We ran r²SCAN+rVV10 on a Cl atom (bonded to 2 Zn of the surface) of reacted Cl2 (split into Cl (on Zn) and Cl (on O and Zn)) on hydroxyl-terminated wurtzite ZnO(0001) with bridging OH at a surface density of 5.6 nm⁻² (adsorbate coverage of 0.92 per nm²) (remark: the slab has an unscreened polarization field; other products may be lower) and found that its shortest Cl–Zn bond length to the surface is 2.49 angstrom, its longest adsorbate–surface Cl–Zn bond is 2.50 angstrom and its vertical position with respect to the top non-H surface atom prior to adsorption is 0.7 angstrom.